Formula  Case  Theory  Remark  Nuclear quadrupole coupling constant C_Q of ¹⁷O [MHz]  Quadrupole asymmetry parameter η
amorphous Ga-Zn oxide (Ga:Zn = 5:1)  O atom (bonded to 3 Ga; 3.20 Å from the defect) at an O vacancy (charge +2; the missing O was bonded to 3 Ga; nearest metals Ga at 1.6 Å, Ga at 2.2 Å, Ga at 2.6 Å, Ga at 3.3 Å and Ga at 3.4 Å)  DFT-r2SCAN  such values missed their lab check; a learned potential made the glass; includes a lasting rearrangement of the glass  4.44  0.44